DFT results

formula  space group  case  theory  remark  calculated band gap E_g [eV]  measured
NiSr3Ca  Fmm2  -  LDA  -  0.00  -
Cu2PtCo(100) slab  I4/mmm  3.6 Å thin film  r2SCAN  -  0.00  -
AlGa2Fe6(100) slab  C2/m  3.9 Å thin film  r2SCAN  -  0.00  -
Ta3GeSi5  C2  (001) surface, 13.2 Å film  r2SCAN  -  0.00  -
CuCo6  C2/m  -  HSE06  -  0.00  -
AuAgBa4O4F2  C2/m  -  GW (G0W0 from r2SCAN)  -  3.84  -
TiZrHf2Se8  P2  two-dimensional structure, 1L  r2SCAN+D3(BJ)  -  0.52  -
Ru4TiSiGe2  Pmmm  -  HSE06  -  0.00  -
RhTa(100) slab  Pmma  20.4 Å thin film  r2SCAN+rVV10  -  0.00  bulk RhTa (phase not stated): band gap 0 eV (a metal, no gap)
Hg2GeSiP4  I-4  -  GW (G0W0 from HSE06)  -  1.62  -
SnGaAu2La(100) slab  P4/nmm  6.8 Å thin film  HISS+SOC  -  0.00  -
Ga2CaAsPO7  R3  -  DD-r2SCANH  -  6.37  -
NaErCl4  P2/c  -  HISS  -  5.80  -
SnAuCa4N2  Amm2  -  PBEsol  -  0.00  -
SrRuRhSi2  I-4m2  -  r2SCAN  -  0.00  -
FeSnMgF6(100) slab  C2  10.5 Å thin film  HSE12s  -  4.43  -
CaSrSb(100) slab  I4/mmm  7.2 Å thin film  PBEsol  doubtful: a missing or small moment may come from starting with too little spin, or none  0.00  -
InCuAuY  -  film with its surfaces parallel to the (110) planes, ~10 Å thick  r2SCAN  -  0.00  -
NbPd  P4/mmm  (110) surface, 11.8 Å film  TASK  -  0.00  -
GaIn3N2As2(010) slab  Cm  3.8 Å thin film  PBEsol  -  1.66  -
NiMnSrGe2  I-4m2  -  HSE06  -  0.00  -
ScLa4(101) slab  I4/mmm  3.6 Å thin film  HSE06  -  0.00  -
In5NAs3Sb  R3m  -  HSE06  -  0.00  -
PtCs2Cl2Br2  Pmm2  -  r2SCAN  -  2.18  -
La2SrS2F4  I4/mmm  -  HSE06  -  2.71  -
perovskite manganese metatitanate(100) slab  -  10.6 Å thin film  HSE06  not the ground state; doubtful: the cells may differ in a second way, such as a distortion that only some of them made, so their differences needn't come from the stated change  3.02  -
BaNd2CoO5  Immm  (100) surface, 3.7 Å film  PBEsol+DMFT  4f levels left out  2.42  -
Hf3ZrO8  I-42m  -  HSE06  -  6.12  -
ZnCd2SSe2  Cmc21  -  r2SCAN+D4  -  1.52  -
Ca4Zn3Cu3Al2  Pm  -  r2SCAN  -  0.00  -
NiPd3PtFe5(110) slab  P4mm  7.5 Å thin film  HSE03  -  0.00  -
Ag4La5(010) slab  C2/m  8.0 Å thin film  PBEsol  -  0.00  -